rev-vdW-DF2//r2SCAN+rVV10 gives the reaction O-H* + MoO2Cl2 → O-MoO2Cl* + HCl at a full inhibitor layer of butylphosphonic acid (bound by BuPO3H2 + OH* → PC4H10O3* + H2O; 0.7 per nm²) on methylated amorphous SiO₂ with 2.8 Si-CH₃/nm² and 1.4 OH/nm² (model of SiOCH) (1.45 nm² surface unit cell) (remark: not checked against measurements; an unconfirmed saddle; one patch of a glass that a learned potential made; the slab may have a lower form) a saddle-point energy relative to the isolated reactants of 0.69 eV and a surface reaction barrier starting from the adsorbed state of 1.54 eV.